Computed values

At the PBEsol level, HfTi3O8 (space group C2/m) shows an average volume per atom of 10.9 A^3/atom.